Simulation summary

When CH adspecies on the Si termination of NiSi2(111) is calculated with RPBE//rev-vdW-DF2 (remark: the same calculation in rev-vdW-DF2 missed its lab check), the formation energy (against CH4(g) and H2(g)) is 2.16 eV.

When amorphous gallium zinc oxide (Ga:Zn = 1:2 in atomic ratio) with interstitial oxygen (peroxo site, q = 0 geometry: d(O–Ga) = 1.90 Å, d(O–Zn) = 2.08 Å, d(O′–Zn) = 1.92 and 1.98 Å, EF = EC, vs. ½O2) is calculated with DD-PBE0 (remark: a learned potential made the glass; not checked against measurements, and a related check on crystals missed; one site in one model), the formation energy (charge 0) is 0.38 eV and the formation energy (charge -2) is -2.73 eV.

When interstitial O in amorphous In-Zn oxide (In:Zn = 5:1) (at a site where it rests at charge 0 as a peroxide ion, with O bonded to In at 2.19 Å, In at 2.20 Å, In at 2.64 Å, and O bonded to In at 2.13 Å, In at 2.29 Å, Fermi level at the conduction band minimum, against ½O2) is calculated with HISS (remark: a learned potential made the glass; not checked against measurements, and a related check on crystals missed; a single hole may be bound too weakly; one site in one model), the formation energy (charge -1) is 0.36 eV.

When MoO(H2O)(NH2) bound to the (001) face of β-Mo2N terminated by both molybdenum and nitrogen is calculated with RPBE//rev-vdW-DF2 (remark: the same calculation in rev-vdW-DF2 missed its lab check), the formation energy (against Mo(s), NH3(g), H2O(g) and H2(g)) is -1.33 eV.

When a Si vacancy near the SiO2/4H-SiC interface, with SiO2 on both polar faces (5.8 Å into the 4H-SiC from interface 1, the Si face, (0001), of 4H-SiC against SiO2, at a site bonded to 4 C, Fermi level at the VBM of 4H-SiC, against Si) is calculated with HSE06 (remark: one site in one model; the defect moves or rebonds away from this site; not checked against measurements), the formation energy (charge +2) is 3.36 eV, the formation energy (charge +1) is 4.71 eV and the formation energy (charge 0) is 6.68 eV.

We ran HSE06 on F_i in a-In-Ga-Zn-O (In:Ga:Zn = 1:1:4) (site of a twofold-coordinated fluoride anion at charge -1, F–Zn and F–In distances of 1.92 and 2.11 Å respectively, Fermi energy at the conduction band edge, with respect to ½F2) (remark: a learned potential made the glass; not checked against measurements; one site in one model) and found that its formation energy (charge -1) is -2.96 eV.

When interstitial H near the interface of amorphous HfO2 on monolayer MoS2 (5.4 Å into the amorphous HfO2 from interface 2, bonded to 1 O at charge +1, bonded to 3 Hf at charge -1, Fermi level at the VBM of monolayer MoS2, against H2 molecules) is calculated with HSE06+D3(BJ) (remark: one site in one model; not checked against measurements), the formation energy (charge +1) is -2.68 eV and the formation energy (charge -1) is 3.45 eV.

We ran HSE06 (relaxed in HSE06) on a single water molecule incorporated molecularly or as two hydroxyl groups in amorphous InGaZnO4 with a low density of 4.75 g cm⁻³ (at a site beside a void where it rests at charge 0 as two hydroxyls, with O bonded to Ga at 1.89 Å, Ga at 2.19 Å, and O bonded to Zn at 1.88 Å, In at 2.20 Å, Fermi level at the conduction band minimum, against water vapour) (remark: a learned potential made the glass; not checked against measurements, and a related check on crystals missed; without dispersion; one site in one model; includes a lasting rearrangement of the glass) and found that its formation energy (charge 0) is -1.30 eV.

We ran rev-vdW-DF2 on atomic H adsorbed on Ru(0001) precovered with 5.9 C2H5 per nm² (1.02 nm² cell) (remark: this method missed its lab check on clean surfaces) and found that its formation energy (against H2(g)) is -0.58 eV and its change in adsorption energy from the clean surface (positive if weaker) is 0.04 eV.

We ran HSE06 on H interstitial near the amorphous HfO2/amorphous InGa3Zn2O8 interface (d = 6.0 Å from interface 2 into a-HfO2, bonding: 1 O (q = +1), 2 Hf (q = -1), EF = VBM of a-InGa3Zn2O8, reference: molecular H2) (remark: one site in one model; not checked against measurements) and found that its formation energy (charge 0) is 2.32 eV and its formation energy (charge -1) is 4.05 eV.

When AlH2(N(CH3)3) adsorbed on the Ni(111) surface is calculated with RPBE//rev-vdW-DF2 (remark: the same calculation in rev-vdW-DF2 missed its lab check), the formation energy (against Al(s), CH4(g), NH3(g) and H2(g)) is 1.79 eV.

We ran HSE06 (relaxed in HSE06) on interstitial O in amorphous In-Ga-Zn oxide (In:Ga:Zn = 10:1:1) (at a site where it rests at charge 0 as a peroxide ion, with O bonded to In at 2.09 Å, In at 2.24 Å, and O bonded to Zn at 2.06 Å, In at 2.14 Å, Fermi level at the conduction band minimum, against ½O2) (remark: a learned potential made the glass; not checked against measurements, and a related check on crystals missed; one site in one model; a lower form of another sort isn't counted) and found that its formation energy (charge -1) is 0.48 eV.